Simulation summary

Crystal & Case & Method & Remark & Transition-state energy (relative to the separated reactants) [eV] \\
\hline
OH-terminated amorphous HfO2 (6.7 OH nm⁻²) & reaction [C4H10O3P]H* + HfCp(NMe2)3 → [C4H10O3P]Hf(C5H5)(NMe2)2* + HNMe2 (HfCp(NMe2)3 = (cyclopentadienyl)tris(dimethylamido)hafnium) at a full inhibitor layer of butylphosphonic acid (bound by BuPO3H2 + OH* → PC4H10O3* + H2O; 3.3 per nm²), 1.19 nm² cell & rev-vdW-DF2//r²SCAN+rVV10 & not checked against measurements; one patch of a glass that a learned potential made; the top may be a constrained point on the way into the layer & -0.44 \\